Computed values

## tetragonal Au1 Ga1 Zn4 (110) (P4/mmm), 4.8 Å thick film
mTASK results
calculated electronic band gap: 0.0 eV

## tin arsenide (SnAs), film, in (100) orientation,, thickness of about 8 Å, with substitution of the outermost Sn by In
DFT-LDA results
work function φ: 4.7 eV

## rhombohedral bismuth(III) telluride
r2SCAN+rVV10 results
calculated maximum gap around the Fermi energy: 0.681 eV
calculated HOMO-LUMO gap: 0.681 eV
experimental value: band gap = 0.13 eV (298 K)

## Ti4MoC5 (R-3m), B substituting for C (site 1 of 3), 1 in 20
HSE results
density of states within about 0.4 eV of the Fermi energy: 0.168 states/eV per atom

## Sr2Au4ZnAl3 (P-4m2), Ag substituting for Au (site 2 of 3), 5% Ag
HSE results
density of states within about 0.4 eV of the Fermi energy: 0.413 states/eV per atom

## rhombohedral Cd1 Pb3 S2 Se2 (R3m), As_S (next to 3 Cd and 3 Pb), on 1 of 8 sublattice sites
r²SCAN results
remark: doubtful: the moment doesn't fit the electron count, so bands are partly filled on this k-mesh
total magnetic moment per cell: 0.854 μB
largest on-site spin moment: 0.162 μB

## monoclinic S2 Sc6 Se1 Te3 (C2/m), Cl_S, 25% Cl doping
r²SCAN results
a-axis lattice constant: 6.848 Å
b-axis lattice constant: 11.86 Å
cell parameter along the c axis: 6.912 Å
mean distance between the dopant and its 6 nearest neighbours: 2.840 Å
atomic volume change ΔΩ/Ω0: 1.302 %

## chalcopyrite BeGeN2 (110), 7.4 Å thick film
r2SCAN+SOC results
VBM depth below vacuum: 6.1 eV

## monoclinic Cr2 Ga1 K1 O8 (C2/m), S_O (site 1 of 3), on 1 of 24 sublattice sites
DD-r2SCANH results
calculated maximum gap around the Fermi energy: 3.801 eV
calculated HOMO-LUMO gap: 3.801 eV

## monoclinic S2 Se2 Zr5 (C2/m)
GGA-PBEsol results
E_f: -1.3 eV per atom

## rhombohedral Mo3 Si2 V3 (R32), Sb_Si, on 1 of 8 sublattice sites
r²SCAN results
a-axis lattice constant: 6.795 Å
cell parameter along the c axis: 8.318 Å
mean distance between the dopant and its 12 nearest neighbours: 2.753 Å
atomic volume change ΔΩ/Ω0: 1.824 %

## orthorhombic cobalt arsenic sulfide (CoAsS) (Pmn21), Cl_S, on 1 of 8 sublattice sites
r²SCAN results
density of states within about 0.4 eV of the Fermi energy: 0.346 states/eV per atom